Relaxed structures from a DFT study of these cases:
- Ti on Ga's site with added H near the interface of amorphous HfO2 on amorphous InGaZnO4
- Ti on Ga's site near the interface of amorphous HfO2 on amorphous InGaZnO4

They can include metastable forms and reference structures, such as a clean host or a free molecule. Learned potentials proposed many of the starting structures, and made any amorphous part.

A periodic cell (Ga19Hf40In20O160TiZn20, net moment 1 μB), relaxed in r2SCAN:
260
Lattice="11 0 0 0 11 0 0 0 26.3517" pbc="T T T"
O 7.876 1.047 0.049
O 6.056 8.396 0.098
In 1.727 9.312 0.232
O 4.381 5.706 0.424
O 5.179 0.087 0.456
Ga 0.872 4.34 0.712
O 3.443 8.264 0.66
In 9.535 2.167 0.887
O 10.374 5.594 0.874
Zn 5.234 2.027 0.994
O 0.218 7.958 1.115
O 7.623 9.784 1.526
Zn 6.979 7.506 1.596
O 7.183 5.434 1.686
In 4.843 9.57 1.816
O 0.744 10.296 1.837
In 1.88 1.046 1.902
In 9.695 9.568 1.855
O 0.744 2.843 1.973
O 1.843 5.366 1.984
Zn 7.27 0.604 2.065
O 3.656 2.16 2.189
Ga 8.998 5.52 2.228
In 3.645 6.598 2.198
O 6.624 2.431 2.346
O 8.79 7.467 2.295
Ga 0.661 6.776 2.477
O 9.262 0.855 2.629
O 9.225 3.669 2.636
O 5.359 7.754 2.784
O 3.2 10.448 2.823
Zn 2.958 3.779 2.908
Zn 6.195 4.22 2.905
O 1.997 7.831 3.13
O 5.843 10.867 3.392
O 4.51 4.9 3.46
O 10.46 5.941 3.636
Ga 1.614 9.62 3.573
Zn 4.226 0.941 3.706
Zn 8.143 2.464 3.838
In 0.105 3.852 3.784
O 10.337 9.3 3.921
O 1.223 0.623 4.081
O 7.662 6.002 4.525
In 9.121 7.616 4.514
In 10.189 0.389 4.582
O 1.994 4.001 4.592
In 5.784 7.193 4.758
Ga 6.83 10.392 4.841
O 6.774 3.292 5.021
O 3.669 6.819 4.978
O 7.288 8.665 4.994
O 8.16 0.703 5.205
O 10.2 2.643 5.192
O 3.734 1.733 5.387
O 2.053 9.439 5.441
In 3.658 4.797 5.564
Ga 7.27 4.829 5.891
Zn 5.422 2.196 6.044
In 2.012 0.643 6.079
Ga 2.991 8.02 6.139
O 5.975 0.105 6.336
O 5.644 5.614 6.338
O 9.917 7.543 6.475
O 10.955 10.767 6.494
O 4.747 8.485 6.737
Zn 0.382 8.826 6.756
Ga 10.639 3.079 6.931
Ga 7.738 1.017 7.054
O 0.081 4.79 7.424
O 8.334 4.926 7.402
O 1.825 7.47 7.443
Ga 4.869 10.164 7.467
O 0.997 1.943 7.614
O 3.28 4.497 7.605
Ga 9.77 6.118 7.582
O 6.456 2.275 7.692
Zn 5.539 6.972 7.737
O 3.132 10.748 7.712
O 9.186 2.201 7.757
Zn 1.745 5.63 8.081
O 8.444 10.633 8.053
In 10.388 0.429 8.435
O 7.169 7.301 8.721
In 7.797 3.483 8.919
O 0.568 9.564 8.851
O 5.705 10.422 9.078
Zn 2.026 2.286 9.162
In 7.585 9.216 9.241
Ga 2.344 10.015 9.232
Ga 4.197 4.535 9.273
O 4.501 6.464 9.292
O 10.248 6.687 9.337
Zn 5.503 1.429 9.375
O 3.939 2.66 9.577
O 6.077 4.481 10.01
O 3.606 8.923 10.028
O 2.393 5.391 10.123
Ga 10.885 8.343 10.076
O 2.187 0.456 10.324
O 7.141 1.967 10.282
O 10.091 0.968 10.412
Ga 3.125 7.126 10.539
O 8.977 3.981 10.618
In 6.337 6.571 10.559
O 9.259 9.051 10.62
Ga 9.622 5.698 10.784
O 1.36 2.757 10.955
O 1.389 7.904 11.082
O 6.463 8.827 11.111
Ti 4.916 9.856 11.102
O 5.06 0.647 11.339
In 8.298 0.632 11.341
Zn 0.639 0.604 11.548
In 3.378 1.871 11.584
Ga 1.696 4.418 11.649
O 8.181 6.461 11.627
Zn 6.779 3.348 11.703
O 10.991 5.215 11.913
O 4.552 6.795 11.918
O 3.502 3.941 12.141
In 9.856 3.212 12.446
In 8.61 8.457 12.589
O 0.273 9.945 12.563
O 4.253 9.491 12.757
O 7.932 2.154 12.884
Ga 4.473 5.239 12.892
Ga 1.045 8.32 12.971
O 8.068 10.502 13.038
O 6.195 4.54 13.137
O 10.807 1.555 13.198
O 2.696 1.014 13.348
O 10.392 7.479 13.388
O 2.01 6.692 13.456
Zn 5.472 8.172 13.465
O 1.194 3.917 13.588
Zn 7.769 5.792 13.71
O 7.203 7.624 13.829
O 9.389 4.593 13.986
Zn 10.289 10.731 13.96
Hf 0.22 5.707 14.137
Zn 3.251 10.315 14.201
Hf 1.449 2.124 14.466
Hf 7.441 0.965 14.627
O 4.264 5.525 14.721
O 1.861 8.866 14.726
O 5.673 2.26 15.057
Hf 2.976 7.121 15.278
O 4.683 8.238 15.268
Hf 5.674 4.234 15.397
O 8.995 10.888 15.396
O 0.698 0.319 15.522
O 8.45 2.358 15.719
O 7.344 5.207 15.668
O 6.103 10.831 15.711
O 2.898 2.628 15.841
O 1.64 5.64 15.835
O 0.114 2.802 15.921
O 10.193 6.015 15.912
O 3.384 10.723 16.089
Hf 9.184 4.268 16.199
Hf 4.537 1.277 16.522
Hf 10.026 1.169 16.581
Hf 1.289 9.73 16.731
Hf 5.816 9.045 16.754
O 7.497 8.068 16.915
O 2.383 7.854 17.129
O 10.791 8.257 17.127
O 5.379 4.263 17.325
Hf 1.769 3.358 17.474
Hf 0.587 6.408 17.453
O 10.877 4.334 17.651
O 10.486 10.603 17.82
O 5.063 7.395 17.864
O 5.854 1.464 18.033
O 8.295 4.618 17.956
Hf 6.736 6.109 18.139
Hf 9.026 8.758 18.133
O 9.331 1.984 18.3
O 3.471 2.281 18.261
O 2.242 10.256 18.353
O 5.11 9.905 18.519
O 1.026 1.967 18.628
O 2.106 5.148 18.551
O 7.962 10.412 18.558
Hf 3.539 8.494 19.009
Hf 5.217 3.212 19.153
O 8.107 7.184 19.185
Hf 9.82 3.783 19.307
O 10.579 6.125 19.314
Hf 9.662 0.422 19.643
Hf 6.308 0.243 19.749
Hf 2.556 0.841 19.676
O 5.83 5.295 19.683
O 1.656 7.769 19.68
O 9.971 8.933 19.965
O 6.843 2.5 20.159
O 4.557 1.268 20.364
Hf 1.381 5.766 20.377
O 8.622 4.78 20.534
O 0.509 0.168 20.602
O 4.262 7.587 20.642
O 2.998 9.922 20.606
O 0.424 4.029 20.71
O 9.684 2.205 20.764
O 4.161 3.826 20.783
O 8.104 0.17 20.924
Hf 9.253 6.689 20.909
Hf 0.784 9.122 21.036
O 2.266 1.995 21.371
O 5.981 9.917 21.436
Hf 4.671 5.716 21.586
Hf 7.535 3.532 21.737
O 0.158 7.018 21.745
O 7.898 7.824 21.849
Hf 0.377 2.235 21.872
O 2.548 5.931 21.983
Hf 4.178 9.221 22.249
Hf 4.121 2.329 22.316
O 6.512 5.197 22.273
Hf 7.897 9.773 22.392
O 2.076 8.685 22.592
O 10.073 9.547 22.558
O 4.024 0.219 22.83
O 6.154 2.414 22.866
O 8.958 5.641 22.854
O 5.086 7.378 23.079
O 4.149 4.284 23.203
O 8.704 2.895 23.264
O 0.607 0.809 23.441
O 0.402 3.396 23.511
Hf 1.527 6.962 23.453
Hf 7.249 6.716 23.554
O 8.513 0.107 24.005
O 7.255 8.753 24.109
O 3.257 2.115 24.285
Hf 9.683 4.421 24.351
Hf 10.395 10.413 24.369
O 3.96 9.259 24.498
O 6.117 0.299 24.555
Hf 7.299 1.992 24.581
O 0.092 6.018 24.596
O 2.95 6.334 24.694
Hf 4.118 0.235 24.862
O 5.892 5.83 24.875
O 0.609 8.622 24.877
Hf 1.196 2.058 24.996
Hf 3.999 4.343 25.172
O 8.486 6.338 25.253
Hf 4.582 7.412 25.31
O 8.233 3.601 25.619
O 5.566 3.054 25.715
Hf 7.266 10.019 25.784
O 10.786 0.804 25.906
O 10.742 3.341 25.913
Hf 10.151 7.269 25.868
O 9.298 9.247 25.9
O 2.256 3.685 26
O 2.374 0.382 26.1
Zn 6.85 4.832 26.243

A periodic cell (Ga19Hf40In20O160TiZn20, charge +1), relaxed in r2SCAN:
260
Lattice="11 0 0 0 11 0 0 0 26.3517" pbc="T T T"
O 7.882 1.05 0.063
O 6.061 8.408 0.11
In 1.733 9.325 0.234
O 4.394 5.713 0.44
O 5.19 0.097 0.471
Ga 0.891 4.347 0.719
O 3.446 8.275 0.67
In 9.544 2.174 0.882
O 10.402 5.613 0.898
Zn 5.239 2.034 0.992
O 0.218 7.977 1.125
O 7.641 9.784 1.539
Zn 6.99 7.515 1.596
O 7.198 5.444 1.68
In 4.851 9.574 1.82
In 1.897 1.054 1.902
In 9.708 9.568 1.86
O 0.754 10.307 1.855
O 0.767 2.853 1.989
O 1.857 5.371 2.001
Zn 7.272 0.608 2.061
O 3.67 2.168 2.204
Ga 9.01 5.525 2.235
In 3.646 6.613 2.196
O 8.794 7.466 2.32
O 6.618 2.436 2.366
Ga 0.661 6.779 2.476
O 9.258 0.885 2.65
O 9.236 3.679 2.642
O 5.367 7.755 2.79
O 3.214 10.456 2.838
Zn 2.962 3.789 2.907
Zn 6.182 4.234 2.853
O 1.997 7.834 3.141
O 5.859 10.869 3.403
O 4.524 4.901 3.481
Ga 1.628 9.626 3.575
Zn 4.245 0.951 3.71
O 10.473 5.944 3.654
Zn 8.142 2.471 3.824
In 0.115 3.859 3.787
O 10.333 9.308 3.934
O 1.235 0.631 4.096
O 7.671 5.992 4.543
In 9.126 7.615 4.521
In 10.199 0.399 4.582
O 2.006 3.998 4.604
In 5.795 7.173 4.75
Ga 6.845 10.381 4.846
O 3.682 6.824 4.984
O 7.287 8.651 5.014
O 6.809 3.259 5.066
O 8.179 0.678 5.229
O 10.216 2.651 5.2
O 3.753 1.736 5.4
O 2.062 9.443 5.448
In 3.659 4.805 5.566
Ga 7.278 4.815 5.901
Zn 5.447 2.174 6.049
In 2.026 0.643 6.08
Ga 2.999 8.023 6.142
O 5.987 0.096 6.342
O 5.647 5.597 6.342
O 9.919 7.54 6.485
O 10.964 10.767 6.498
Zn 0.389 8.823 6.748
O 4.749 8.482 6.753
Ga 10.65 3.078 6.936
Ga 7.748 1.006 7.063
O 0.085 4.786 7.443
O 8.341 4.92 7.415
O 1.828 7.465 7.436
Ga 4.877 10.161 7.473
O 1.009 1.942 7.614
O 3.287 4.498 7.603
Ga 9.774 6.115 7.589
O 6.467 2.259 7.711
Zn 5.543 6.962 7.734
O 3.142 10.749 7.715
O 9.198 2.194 7.76
Zn 1.752 5.631 8.088
O 8.451 10.634 8.081
In 10.402 0.422 8.43
O 7.172 7.29 8.716
O 0.578 9.561 8.847
In 7.812 3.468 8.926
O 5.721 10.416 9.078
Zn 2.037 2.289 9.16
In 7.586 9.202 9.234
Ga 2.35 10.016 9.234
Ga 4.208 4.535 9.271
O 4.509 6.457 9.292
O 10.245 6.696 9.341
Zn 5.518 1.427 9.392
O 3.95 2.666 9.575
O 6.095 4.477 9.996
O 3.612 8.922 10.025
O 2.394 5.399 10.115
Ga 10.887 8.351 10.077
O 2.188 0.463 10.314
O 7.163 1.954 10.294
O 10.118 0.961 10.399
Ga 3.131 7.127 10.54
O 8.979 3.983 10.625
In 6.341 6.569 10.562
O 9.259 9.063 10.609
Ga 9.622 5.703 10.787
O 1.371 2.77 10.946
O 1.391 7.91 11.075
O 6.471 8.823 11.092
Ti 4.924 9.854 11.101
O 5.047 0.649 11.319
In 8.353 0.663 11.366
Zn 0.659 0.606 11.556
In 3.379 1.883 11.585
Ga 1.701 4.429 11.649
O 8.184 6.475 11.618
Zn 6.811 3.361 11.706
O 10.994 5.222 11.907
O 4.556 6.8 11.908
O 3.505 3.954 12.137
In 9.885 3.235 12.467
O 0.255 9.936 12.546
In 8.617 8.473 12.587
O 4.27 9.497 12.758
O 7.962 2.174 12.889
Ga 4.479 5.249 12.894
Ga 1.049 8.321 12.968
O 8.014 10.507 13.009
O 6.204 4.555 13.121
O 10.818 1.552 13.181
O 2.689 1.012 13.335
O 2.016 6.693 13.445
O 10.392 7.483 13.378
Zn 5.489 8.194 13.487
O 1.182 3.916 13.581
Zn 7.773 5.802 13.723
O 7.216 7.634 13.825
O 9.394 4.609 13.988
Zn 10.341 10.731 13.984
Hf 0.225 5.718 14.145
Zn 3.262 10.321 14.205
Hf 1.459 2.128 14.475
Hf 7.441 0.969 14.624
O 4.274 5.536 14.718
O 1.867 8.873 14.712
O 5.675 2.266 15.051
Hf 2.983 7.132 15.276
O 4.689 8.251 15.275
Hf 5.677 4.239 15.405
O 9.004 10.893 15.369
O 0.703 0.322 15.513
O 8.448 2.36 15.721
O 7.349 5.207 15.666
O 6.111 10.836 15.714
O 2.904 2.638 15.838
O 1.645 5.653 15.827
O 0.112 2.801 15.916
O 10.197 6.02 15.916
O 3.382 10.737 16.088
Hf 9.189 4.271 16.206
Hf 4.548 1.281 16.526
Hf 10.023 1.172 16.579
Hf 1.297 9.736 16.74
Hf 5.83 9.049 16.767
O 7.509 8.066 16.921
O 2.391 7.863 17.124
O 10.801 8.261 17.13
O 5.383 4.265 17.328
Hf 1.779 3.361 17.482
Hf 0.596 6.412 17.458
O 10.886 4.336 17.65
O 10.497 10.609 17.812
O 5.074 7.4 17.869
O 5.865 1.468 18.035
O 8.303 4.625 17.961
Hf 6.747 6.115 18.149
Hf 9.037 8.759 18.139
O 9.341 1.989 18.298
O 3.48 2.282 18.26
O 2.25 10.26 18.358
O 5.119 9.912 18.523
O 1.036 1.974 18.637
O 2.115 5.152 18.551
O 7.973 10.416 18.555
Hf 3.55 8.498 19.015
Hf 5.225 3.214 19.158
O 8.117 7.19 19.195
Hf 9.834 3.787 19.312
O 10.589 6.127 19.318
Hf 9.675 0.425 19.644
Hf 2.567 0.845 19.683
O 5.84 5.295 19.689
O 1.668 7.772 19.68
Hf 6.32 0.249 19.753
O 9.985 8.944 19.968
O 6.851 2.501 20.163
O 4.567 1.273 20.368
Hf 1.392 5.769 20.381
O 8.636 4.783 20.543
O 0.521 0.173 20.608
O 4.274 7.592 20.648
O 3.009 9.925 20.61
O 0.435 4.032 20.716
O 9.697 2.207 20.763
O 4.17 3.83 20.789
O 8.117 0.171 20.924
Hf 9.264 6.694 20.917
Hf 0.798 9.126 21.04
O 2.277 1.998 21.378
O 5.992 9.924 21.442
Hf 4.682 5.719 21.591
Hf 7.54 3.536 21.739
O 0.171 7.024 21.748
Hf 0.388 2.236 21.874
O 7.908 7.83 21.855
O 2.559 5.934 21.988
Hf 4.131 2.333 22.322
O 6.524 5.204 22.28
Hf 4.189 9.226 22.254
Hf 7.906 9.779 22.396
O 2.087 8.688 22.598
O 10.081 9.553 22.565
O 4.036 0.224 22.837
O 6.165 2.417 22.875
O 8.971 5.652 22.865
O 5.096 7.386 23.087
O 4.161 4.288 23.211
O 8.715 2.901 23.262
O 0.619 0.815 23.45
O 0.413 3.399 23.517
Hf 1.541 6.965 23.456
Hf 7.259 6.724 23.559
O 8.522 0.118 24.013
O 7.266 8.759 24.118
O 3.267 2.119 24.294
Hf 9.701 4.421 24.347
Hf 10.406 10.42 24.371
O 3.967 9.265 24.508
O 6.127 0.302 24.567
Hf 7.314 1.991 24.581
O 0.105 6.022 24.603
O 2.962 6.34 24.705
Hf 4.13 0.241 24.867
O 5.901 5.838 24.882
O 0.62 8.63 24.884
Hf 1.21 2.068 25.001
Hf 4.016 4.35 25.178
O 8.496 6.341 25.27
Hf 4.59 7.421 25.314
O 8.257 3.595 25.625
O 5.582 3.063 25.723
Hf 7.28 10.023 25.79
O 10.797 0.814 25.918
O 10.76 3.355 25.925
Hf 10.164 7.276 25.869
O 9.309 9.254 25.908
O 2.277 3.688 26.015
O 2.386 0.389 26.115
Zn 6.883 4.843 26.229

A periodic cell (Ga19Hf40In20O160TiZn20, charge +1), relaxed in HSE06:
260
Lattice="11 0 0 0 11 0 0 0 26.3517" pbc="T T T"
O 7.891 1.069 0.062
O 6.053 8.424 0.109
In 1.715 9.33 0.24
O 4.368 5.731 0.426
O 5.184 0.102 0.481
Ga 0.873 4.335 0.718
O 3.429 8.291 0.658
In 9.56 2.139 0.893
O 10.401 5.615 0.88
Zn 5.223 2.036 1.001
O 0.193 7.979 1.125
O 7.67 9.789 1.516
Zn 6.97 7.488 1.578
O 7.191 5.425 1.664
In 4.842 9.569 1.806
In 1.888 1.042 1.907
In 9.704 9.528 1.866
O 0.742 10.3 1.862
O 0.768 2.844 1.992
O 1.846 5.369 1.986
Zn 7.266 0.601 2.058
O 3.645 2.158 2.212
Ga 9.005 5.513 2.207
In 3.626 6.618 2.173
O 8.771 7.443 2.32
O 6.589 2.424 2.39
Ga 0.647 6.769 2.463
O 9.24 3.678 2.623
O 9.24 0.908 2.673
O 5.344 7.747 2.77
O 3.209 10.446 2.82
Zn 2.953 3.791 2.904
Zn 6.177 4.234 2.86
O 1.984 7.827 3.117
O 5.86 10.839 3.4
O 4.51 4.911 3.476
O 10.464 5.93 3.634
Ga 1.644 9.619 3.564
Zn 4.245 0.933 3.701
Zn 8.145 2.466 3.816
In 0.104 3.852 3.784
O 10.272 9.292 3.931
O 1.218 0.599 4.099
O 7.647 5.97 4.54
In 9.092 7.59 4.513
In 10.186 0.37 4.58
O 1.994 4.009 4.595
In 5.779 7.147 4.719
Ga 6.835 10.355 4.85
O 3.678 6.841 4.979
O 7.253 8.62 5.002
O 6.811 3.241 5.078
O 8.176 0.634 5.245
O 10.219 2.639 5.189
O 3.749 1.679 5.407
O 2.048 9.428 5.432
In 3.626 4.839 5.552
Ga 7.254 4.804 5.905
Zn 5.445 2.147 6.047
In 2.013 0.614 6.075
Ga 2.991 8.027 6.145
O 5.982 0.069 6.346
O 5.628 5.599 6.322
O 9.897 7.496 6.465
O 10.95 10.74 6.494
Zn 0.364 8.79 6.73
O 4.721 8.478 6.77
Ga 10.64 3.045 6.93
Ga 7.74 0.976 7.067
O 0.064 4.754 7.438
O 8.314 4.901 7.421
O 1.803 7.44 7.402
Ga 4.861 10.153 7.477
O 0.997 1.912 7.6
O 3.285 4.508 7.582
Ga 9.758 6.082 7.582
O 6.467 2.229 7.716
Zn 5.524 6.957 7.727
O 3.12 10.72 7.71
O 9.19 2.171 7.759
Zn 1.733 5.612 8.078
O 8.434 10.611 8.094
In 10.383 0.387 8.418
O 7.138 7.299 8.725
O 0.565 9.534 8.846
In 7.801 3.441 8.926
O 5.702 10.403 9.079
Zn 2.027 2.258 9.151
Ga 2.33 10.003 9.235
Ga 4.193 4.531 9.258
O 4.492 6.445 9.29
O 10.22 6.661 9.335
In 7.568 9.194 9.251
Zn 5.507 1.421 9.4
O 3.935 2.67 9.566
O 6.086 4.475 9.979
O 3.59 8.918 10.04
O 2.381 5.391 10.111
Ga 10.874 8.316 10.063
O 2.171 0.456 10.299
O 7.151 1.948 10.306
O 10.1 0.916 10.38
Ga 3.122 7.114 10.543
O 8.949 3.963 10.644
In 6.32 6.561 10.551
O 9.249 9.016 10.601
Ga 9.592 5.684 10.789
O 1.369 2.758 10.936
O 1.375 7.893 11.066
O 6.444 8.829 11.088
Ti 4.905 9.849 11.094
O 5.004 0.637 11.303
In 8.356 0.692 11.378
Zn 0.642 0.604 11.544
In 3.359 1.885 11.572
Ga 1.683 4.415 11.635
O 8.154 6.461 11.606
Zn 6.819 3.382 11.7
O 10.974 5.204 11.897
O 4.545 6.781 11.897
O 3.482 3.946 12.141
In 9.87 3.248 12.499
O 0.256 9.937 12.546
In 8.614 8.472 12.571
O 4.274 9.501 12.749
O 7.957 2.18 12.897
Ga 4.46 5.239 12.892
Ga 1.033 8.32 12.957
O 8.036 10.513 12.995
O 6.182 4.553 13.128
O 10.809 1.566 13.172
O 2.678 1.026 13.323
O 2 6.703 13.444
O 10.379 7.481 13.361
Zn 5.496 8.211 13.494
O 1.162 3.92 13.578
Zn 7.751 5.812 13.725
O 7.226 7.652 13.811
O 9.385 4.622 13.992
Zn 10.339 10.742 13.978
Hf 0.219 5.725 14.138
Zn 3.244 10.331 14.189
Hf 1.453 2.132 14.472
Hf 7.439 0.975 14.632
O 4.261 5.539 14.713
O 1.858 8.876 14.708
O 5.672 2.272 15.075
Hf 2.973 7.145 15.27
O 4.689 8.246 15.279
Hf 5.662 4.246 15.411
O 8.996 10.906 15.366
O 0.695 0.326 15.505
O 8.453 2.367 15.718
O 7.339 5.203 15.659
O 6.105 10.841 15.715
O 2.896 2.637 15.839
O 1.636 5.671 15.817
O 0.121 2.799 15.923
O 10.195 6.02 15.911
O 3.371 10.746 16.076
Hf 9.175 4.283 16.204
Hf 4.541 1.279 16.534
Hf 10.021 1.176 16.576
Hf 1.299 9.74 16.737
Hf 5.827 9.049 16.771
O 7.502 8.064 16.935
O 2.387 7.871 17.12
O 10.799 8.263 17.131
O 5.386 4.285 17.336
Hf 0.587 6.411 17.448
Hf 1.769 3.358 17.482
O 10.875 4.338 17.648
O 10.498 10.611 17.798
O 5.076 7.413 17.879
O 5.859 1.476 18.042
O 8.297 4.633 17.957
Hf 9.037 8.76 18.14
Hf 6.742 6.121 18.167
O 9.34 1.978 18.296
O 3.478 2.288 18.255
O 2.252 10.263 18.357
O 2.095 5.157 18.542
O 5.112 9.922 18.514
O 1.04 1.98 18.644
O 7.97 10.413 18.553
Hf 3.545 8.508 19.02
Hf 5.221 3.216 19.161
O 8.123 7.197 19.206
Hf 9.83 3.768 19.306
O 10.584 6.141 19.317
Hf 9.681 0.404 19.644
Hf 2.564 0.848 19.685
O 5.834 5.3 19.698
O 1.668 7.776 19.681
Hf 6.32 0.256 19.751
O 9.989 9.005 19.955
O 6.841 2.508 20.176
O 4.561 1.278 20.366
Hf 1.376 5.775 20.371
O 8.633 4.767 20.532
O 0.537 0.179 20.61
O 3.007 9.928 20.609
O 9.717 2.188 20.746
O 0.42 4.038 20.714
O 4.266 7.599 20.653
O 4.177 3.831 20.795
O 8.113 0.17 20.918
Hf 9.255 6.668 20.918
Hf 0.799 9.131 21.034
O 2.278 2.006 21.379
O 5.995 9.925 21.438
Hf 4.667 5.724 21.597
Hf 7.521 3.556 21.747
O 0.16 7.032 21.737
Hf 0.388 2.235 21.87
O 7.926 7.828 21.865
O 2.544 5.934 21.978
Hf 4.127 2.335 22.323
O 6.508 5.221 22.283
Hf 4.191 9.231 22.251
Hf 7.907 9.778 22.388
O 2.083 8.69 22.593
O 10.079 9.561 22.567
O 4.043 0.231 22.842
O 6.161 2.433 22.889
O 8.948 5.629 22.851
O 5.089 7.394 23.085
O 8.715 2.893 23.239
O 4.146 4.289 23.21
Hf 1.537 6.967 23.443
O 0.608 0.82 23.451
O 0.403 3.391 23.522
Hf 7.25 6.732 23.559
O 8.513 0.117 24.014
O 7.253 8.77 24.108
O 3.257 2.115 24.297
Hf 9.694 4.417 24.334
Hf 10.402 10.418 24.369
O 3.97 9.274 24.496
O 6.122 0.318 24.585
Hf 7.323 1.991 24.57
O 0.098 6.025 24.58
O 2.958 6.35 24.692
Hf 4.127 0.243 24.87
O 5.892 5.86 24.885
O 0.623 8.635 24.89
Hf 1.201 2.067 24.998
Hf 3.991 4.365 25.173
O 8.502 6.361 25.246
Hf 4.581 7.434 25.308
O 8.231 3.613 25.575
O 5.553 3.093 25.748
Hf 10.165 7.277 25.849
Hf 7.287 10.028 25.782
O 10.801 0.804 25.918
O 10.734 3.339 25.932
O 9.309 9.246 25.883
O 2.251 3.696 26.001
O 2.38 0.38 26.122
Zn 6.844 4.813 26.22
